Crystal	System	Theory	Remark	Strongest-binding-site segregation energy, relative to the most stable site in bulk Mo (negative if bound) [eV]
B at the Σ11 (332)[1-10] symmetric tilt grain boundary in bcc Mo	1.07 solute atoms per nm²	r2SCAN meta-GGA	this method missed its lab check	-2.35